Benchmark for PuVO3 (Pnma)

Density: calculated: r2SCAN+U 9.66 g/cm³ | expt.: 9.39 g/cm³ (orthorhombic); 9.465 g/cm³ (perovskite, from unit-cell volume)